Computed values

Task: estimate the ωB97M-V/SMD//B3LYP-D4 with no outer waters result for aqueous [Au(C2H8N2)2]³⁺ (square planar, singlet, ligand bound by 4 amine N; ligand, in any protonation state: ethylenediamine).
Answer: IAO net charge q(Au) 1.34 e, mean intrinsic atomic orbital charge per ethylenediamine ligand 0.83 e and charge of the most positive hydrogen atom in the intrinsic atomic orbital basis 0.378 e

Task: estimate the ωB97M-V/SMD//B3LYP-D4 with no outer waters result for aqueous [Au(C10H13N2O8)(OH)]³⁻ (linear, singlet, ligand bound by 1 carboxyl O, protonated at amine N; ligand, in any protonation state: ethylenediaminetetraacetate).
Answer: IAO net charge q(Au) 0.46 e, intrinsic atomic orbital charge on the ethylenediaminetetraacetate ligand -2.76 e, q_IAO(OH ligand) -0.70 e and charge of the most positive hydrogen atom in the intrinsic atomic orbital basis 0.378 e

Task: estimate the ωB97M-V/SMD//B3LYP-D4 with no outer waters result for aqueous [Au(CH2N5)(OH)]⁻ (linear, singlet, ligand bound by 1 ring N; ligand, in any protonation state: 5-aminotetrazolate).
Answer: IAO net charge q(Au) 0.45 e, intrinsic atomic orbital charge on the 5-aminotetrazolate ligand -0.74 e, q_IAO(OH ligand) -0.71 e and charge of the most positive hydrogen atom in the intrinsic atomic orbital basis 0.378 e